Calculated properties

Compound, Case, Functional, Remark, "Core-level Mo 3d5/2 binding energy (from the Fermi level, calibrated to one measured line) [eV]", Core-level Mo 3d5/2 binding-energy shift (relative to the substrate's own line) [eV]
"O-covered Mo(110) (0.50 ML, threefold sites, 2×1)", "surface Mo atom (bonded to 2 O and 10 Mo, and to N of the adsorbate; 1.0 Å below the adsorbate-free surface's top heavy atom) beside intact adsorbed HfCp(NMe2)3, areal coverage of 0.89 per square nanometer", PBEsol ΔSCF on r2SCAN+rVV10 geometries, "its lab check passed, but had no case like this; at best metastable, as a reacted form is lower", 228.35, 0.45